Computed values

Ag4CuI4Br [I4, tetragonal] / r2SCAN meta-GGA / electronic dielectric permittivity ε_el (r2SCAN meta-GGA): 6.70
Rb2NaBiBr6 [Fm-3m, cubic] / r2SCAN meta-GGA / electronic dielectric permittivity ε_el (r2SCAN meta-GGA): 3.24
PbGe2S4 [Ama2, orthorhombic] / r2SCAN meta-GGA / electronic dielectric permittivity ε_el (r2SCAN meta-GGA): 7.92
In3I2Cl [C2/m] / r2SCAN meta-GGA / electronic dielectric permittivity ε_el (r2SCAN meta-GGA): 8.14
LiSb(CO3)2 [R-3] / r2SCAN meta-GGA / electronic dielectric permittivity ε_el (r2SCAN meta-GGA): 3.90
LiAg2IBr2 [I-4m2, tetragonal] / r2SCAN meta-GGA / electronic dielectric permittivity ε_el (r2SCAN meta-GGA): 3.82
orthorhombic BaI2 [Pnma, orthorhombic] / r2SCAN meta-GGA / electronic dielectric permittivity ε_el (r2SCAN meta-GGA): 4.09
TlTcO4 [I41/a] / r2SCAN meta-GGA / electronic dielectric permittivity ε_el (r2SCAN meta-GGA): 4.26